First-principles data

crystal  symmetry  case  method  result
HgCdO2  C2/m  (100) surface  r2SCAN meta-GGA  surface energy σ 0.47 J/m2
BiCa2Na3O6(010) surface  Fddd, #70  -  r2SCAN meta-GGA  semilocal ionization energy 5.18 eV; χ (semilocal DFT) 2.88 eV